Computed values

IrMo24Si7 [Im-3] by r2SCAN -> shear modulus 138 GPa, Young's modulus 354 GPa
Sc3IrO6 [R-3], Li on Ir's site by r²SCAN, against HSE06's band edges -> defect's deepest level, from the nearer band edge 0.86 eV
VCr2B4 [Immm] by r2SCAN -> formation energy -0.6 eV per atom
LiGeSbTe3 [Imm2] by r²SCAN+rVV10 -> density 5.89 g/cm³, energy above competing phases 36 meV/atom, cohesive energy 3.00 eV/atom, states at Fermi level 0.04 per eV per atom